Simulation summary

When ordered InP0.5As0.5 in P-4m2 is calculated with r2SCAN meta-GGA, the calculated electronic band gap is 0.52 eV. When Zn2SrK2Se3S in P1 (P1-ordered, unlike-pair fraction 41%) is calculated with TASK, the calculated electronic band gap is 3.49 eV. When Nb4V2Mo3 intermetallic in P-3m1 (+2% (0001) biaxial strain) is calculated with SevenNet-l3i5 (machine-learned potential), the mean atomic volume is 16.6 A^3/atom. We ran HSE06 hybrid DFT on BaPt3Cu2 in P6/mmm and found that its near-Fermi-level density of states (DOS, window half-width ≈ 0.2 eV) is 0.215 states/eV per atom, its isotropic shear modulus μ (Hill approximation) is 61.57 GPa, its Young's modulus E in the Hill approximation is 159.4 GPa, its C11 is 216.3 GPa, its C12 is 91.14 GPa and its C13 is 79.26 GPa. When CrCo4Ga3 intermetallic in Pmmm is calculated with DFT (PBEsol), the mean atomic volume is 11.5 A^3/atom. When Fe2Al3 intermetallic in I4/mmm is calculated with MACE-MPA-0 (machine-learned potential), the enthalpy of formation is -0.33 eV/atom. When Sc2ZrPd intermetallic in P4/mmm is calculated with r2SCAN meta-GGA, the near-Fermi-level density of states (DOS, window half-width ≈ 0.2 eV) is 1.064 states/eV per atom and the average electron speed at the Fermi level is 3.093 10⁵ m/s. We ran r2SCAN meta-GGA on Cu2Cr3VS8 (copper chromium vanadium sulfide) in R-3m and found that its total magnetic moment per atom is 0.66 μB/atom.